Computed values

formula & space group & functional & minimum Nb–At interatomic distance [Å] & minimum Fr–At interatomic distance [Å] \\
\hline
NbFr2At6 & I4/mmm & r2SCAN+rVV10 & 2.87 & 4.15 \\